Computed values

We ran ωB97M-V//ωB97X-D3(BJ) on the gas-phase dissociation Pd(hfac)2⁻ → Pd(hfac) + hfac⁻ (hfac: hexafluoroacetylacetonato) (remark: not checked against measurements) and found that its fragmentation energy at 0 K is 2.20 eV. When the aqueous cleavage of the Si-N bond of Si(OH)3-NH2 (a cluster model of silicon nitride) by water (helped by H2SO4) (3 further explicit waters, etchant at 1 mol/L, its parts already together, associative path) is calculated with ωB97M-V/SMD//B3LYP-D4 (remark: this method missed its lab check; the change with temperature is unreliable; ωB97M-V's Si-N barriers are far below those from measured etch rates), the activation free energy at 80 °C (largest rise from the reactants or any earlier minimum, on or off the pathway) is 30.4 kJ/mol, the per-bond log10 TST rate (rate in s⁻¹) for 1 M preassociated etchant at T = 80 °C is 8.4, the activation free energy at 160 °C (largest rise from the reactants or any earlier minimum, on or off the pathway) is 29.4 kJ/mol and the per-bond log10 TST rate (rate in s⁻¹) for 1 M preassociated etchant at T = 160 °C is 9.4. We ran HSE06-D3(BJ)//r2SCAN+rVV10 on the reaction O-[C4H12NSi]* + MoCl5 → O-MoCl4* + [C4H12NSi]Cl* at a full inhibitor layer of bis(dimethylamino)dimethylsilane (bound by SiMe2(NMe2)2 + H* → SiC4H12N* + C2H7N; 2.0 per nm²), less one molecule per cell, on non-crystalline TiO2 with 4.1 surface OH groups per square nanometer (lateral cell area: 1.46 nm²) (remark: not checked against measurements; one patch of a glass that a learned potential made) and found that its reaction energy with the products still adsorbed, referenced to the separated reactants is -1.21 eV. When the gas-phase ion-pair formation e⁻ + MoMeF → MoF⁺ + CH3⁻ + e⁻ is calculated with PBE0-D3(BJ)//ωB97X-D3(BJ) (remark: not checked against measurements), the thermodynamic energy threshold E_thr at 0 K is 10.53 eV.